When MgAgCuSiSe2Te2 (space group C2) is calculated with PET-OMat-S (machine-learned potential), the average volume per atom is 26.9 Å^3/atom.
We ran WC on NbCu (space group Pm-3m) and found that its average volume per atom is 14.8 Å^3/atom.